{"formula": "La2Pt3AuGe4", "sg": "P-4m2", "xc": "DFT (r2SCAN)", "interband contribution to ε2 at 3 eV": 9.0, "interband contribution to ε2 at 5 eV": 8.5}
{"formula": "CaZn3Si2", "sg": "C2/m", "xc": "DFT (r2SCAN)", "principal EFG component Vzz at the Ca site [×10²¹ V/m²]": -0.55, "(Vxx − Vyy)/Vzz at the Ca site": 0.70, "magnitude of e²qQ/h at the Ca site [MHz]": 0.544, "highest Ca NQR frequency [MHz]": 0.111}
{"formula": "C24H28B2N16O2Sr", "sg": "P-1", "xc": "r²SCAN+rVV10 shifted to the HSE06 gap", "refractive index at 589 nm in a direction 25° from the a axis": 1.67, "refractive index at 589 nm in a direction 65° from the a axis": 1.68, "refractive index n for 589 nm light polarised at 35° to the c axis": 1.72}
{"formula": "ZrZnSb2", "sg": "Amm2", "xc": "DFT (r2SCAN)", "remark": "elastically unstable", "elastic tensor component C11 [GPa]": 125, "elastic tensor component C12 [GPa]": 72.3, "elastic tensor component C13 [GPa]": 55.1, "elastic tensor component C22 [GPa]": 145, "elastic tensor component C23 [GPa]": 34.6, "elastic tensor component C33 [GPa]": 128}
{"formula": "YPd4Au3", "sg": "Pmma", "xc": "DFT (r2SCAN)", "calculated band gap with SOC [eV]": 0.00}
{"formula": "MoGaGe", "sg": "Fdd2", "xc": "DFT (r2SCAN)", "average Bader volume per Mo atom [Å3]": 15.8, "average Bader volume per Ga atom [Å3]": 13.4, "average Bader volume per Ge atom [Å3]": 15.9}
{"formula": "RbZnRhF6", "sg": "Imma", "xc": "DFT (r2SCAN)", "formation energy per atom [eV/atom]": -2.39}
{"formula": "LaMgCu2Al", "sg": "I-4m2", "xc": "DFT (r2SCAN)", "CIE 1976 lightness": 82, "CIELAB red-green coordinate a*": -3, "CIELAB b*": 8, "metric chroma C*ab": 9}
{"formula": "TlSb", "sg": "C2/m", "xc": "r²SCAN+rVV10", "average Bader charge of Tl [e]": 0.25, "average Bader charge of Sb [e]": -0.25}
{"formula": "BaCu2Te2", "sg": "I4/mmm", "xc": "r²SCAN+rVV10", "occupation n_5p per Te atom": 5.1, "mean energy of the filled tellurium 5p states measured from the valence band edge [eV]": -3.43}
{"formula": "Zr6RuO", "sg": "P-1", "xc": "DFT (r2SCAN)", "formation energy per atom [eV/atom]": -0.89}
{"formula": "Sc2PtZn", "sg": "P4/mmm", "xc": "DFT (r2SCAN)", "principal EFG component Vzz at the Sc site [×10²¹ V/m²]": 0.01, "principal EFG component Vzz at the Zn site [×10²¹ V/m²]": 1.96, "(Vxx − Vyy)/Vzz at the Zn site": 0.00, "magnitude of e²qQ/h at the Zn site [MHz]": 5.79, "highest Zn NQR frequency [MHz]": 1.74}